- gaseous BCl2(SMe)⁺, doublet, cation of: dichloro(methanethiolato)borane: ωB97X-D3(BJ) zero-point energy 1.224 eV, lowest harmonic wavenumber 20 cm-1, highest harmonic wavenumber 3202 cm-1
- gaseous As(tBu)⁺, doublet, rearranged, cation of: (tert-butyl)arsenic: ωB97X-D3(BJ) zero-point energy 3.266 eV
- gaseous SnClI2⁺, singlet, cation of: chlorodiiodotin: ωB97X-D3(BJ) zero-point energy 0.073 eV
- gaseous PMe2, name: dimethylphosphorus: ωB97X-D3(BJ) zero-point energy 2.019 eV